Calculations on the band of the symmetric C-H stretch of CH2 bonded to C and N (2 modes per cell) at the reacting site after the step O-H* + SiMe3(NEt2) → O-SiMe2(NEt2)* + CH4 on a-SiO2 with 4.1 surface OH sites per nm² (1.5 nm² supercell) with rev-vdW-DF2 (remark: not checked against measurements; one small patch, and a learned potential made the glass; the product may have lower forms) yield an integrated IR absorption intensity per cell, polarised along the surface normal of 12 km/mol.

With r2SCAN+rVV10, we obtain for the band of the bend of CH bonded to two C and Hf (mixed with the rock of CH3 bonded to N; the 3rd highest in wavenumber of 6 such; 2 modes per cell) at the reacting site after the step Si-H* + HfCp(NMe2)3 → Si-Hf(C5H5)(NMe2)2* + HNMe2 on H-passivated Si(100)-2×1 surface made up of H–Si–Si–H dimers (1.2 nm² supercell) (remark: not checked against measurements; the product may have lower forms) an integrated IR absorption intensity per cell, polarised along the surface normal of 0.1 km/mol.